With HSE06 hybrid DFT, we obtain for the (001) surface of ordered Mg0.5Zn0.5Te (space group Pnma) (slab thickness = 11.5 Å) a valence band maximum below the vacuum level of 5.4 eV.
With GGA-PBEsol, we obtain for the (010) surface of β-YF3-type ytterbium fluoride (slab thickness = 16.9 Å) (remark: 4f levels left out) an E_vac − E_CBM of 2.3 eV.